Task: estimate the r2SCAN meta-GGA result for orthorhombic ZrVZn (space group Imma) (remark: doubtful: it includes the strain energy of another functional's geometry).
Answer: energy of mixing ΔE<sub>mix</sub> (reference states: ZrV<sub>2</sub> and ZrZn<sub>2</sub>, both in space group Fd-3m) 1.718 meV per atom